DFT results

[r2SCAN] GeSiS4 (I-4), neutral V_S: change in net magnetic moment per vacancy = 0.00 μB